r2SCAN+rVV10 with HSE06 band edges run on orthorhombic Cu2HgSiS4(110) covered by tetragonal MoSi2(001) (remark: this method failed a lab check: a barrier's change between two metals on one substrate) finished: electron barrier height = 0.43 eV, hole barrier height = 1.21 eV
r2SCAN+rVV10 with HSE06 band edges run on cubic GaSb(110) on a cubic InAs(110) substrate (remark: this method missed its lab check) finished: CBO (GaSb relative to InAs) = 0.90 eV [measured: the interface of InAs with GaSb: conduction band offset 0.88 eV (GaSb's edge is the higher, 300 K)]
HSE06 + SOC run on Si1−xGex (x = 0.4375)/Ge heterojunction (substrate: Si0.5Ge0.5(001)) finished: CBO (Ge relative to Si0.5625Ge0.4375) = 0.291 eV, VBO (Si0.5625Ge0.4375 relative to Ge) = -0.565 eV, calculated bandgap of Si0.5625Ge0.4375 = 0.955 eV, calculated bandgap of Ge = 0.681 eV
r2SCAN+rVV10 run on zinc blende-structured BN(110) with an Au(001) overlayer (remark: this method failed its lab check) finished: W_sep = 0.66 J/m2, interfacial work of adhesion (bounded above by 2γ of the metal) = 0.66 J/m2, contact angle = 122 deg [measured: Au on BN (cubic): work of adhesion 0.189 J/m² (polycrystal, liquid metal, high pressure high temperature contact, from solidified droplets, wetting angle)]
r2SCAN+rVV10 with HSE06 band edges run on trigonal Ag2BaS2(10-11) on an orthorhombic Cu2HgSiSe4(010) substrate finished: VBO (Ag2BaS2 relative to Cu2HgSiSe4) = 0.24 eV, CBO (Ag2BaS2 relative to Cu2HgSiSe4) = 1.19 eV
r2SCAN+rVV10 run on rhombohedral Al2O3(0001)/trigonal Tm2O2S(0001) finished: W_sep = 1.22 J/m2, minimum atom–atom distance between film and substrate = 1.79 Å, interfacial dipole shift = -0.34 eV
HSE run on Ge in place of Si at the interface of TiSi(010) on Si(110), 1.59×10¹⁴ per cm² (remark: an idealized interface; the same calculation in r2SCAN failed its lab check) finished: n-type SBH modulation by the interfacial dopant, relative to the undoped contact = 0.00 eV
r²SCAN run on interface between Ta2Co and ZnS(001) finished: interfacial energy per unit area (γ_int) = 0.77 J/m2
r2SCAN+rVV10 with HSE06 band edges run on Sc2Si2O7(111) with a Co(0001) overlayer finished: electron barrier height = 2.48 eV
r2SCAN+rVV10 with HSE06 band edges run on cubic ZnFe2O4(100) covered by hexagonal YB2(11-20) (remark: this method failed a lab check: a barrier's change between two metals on one substrate) finished: electron barrier height = 0.89 eV, hole barrier height = 1.99 eV
r2SCAN with HSE06 band edges run on interface between Hf2Cu and c-BN(001) (remark: this method failed its lab check) finished: electron barrier height = 2.86 eV, hole barrier height = 2.93 eV
r2SCAN+rVV10 run on cubic Cu(100)/cubic LaSb(100) finished: W_sep = 1.74 J/m2, minimum atom–atom distance between film and substrate = 2.56 Å, V_CPD = 0.70 eV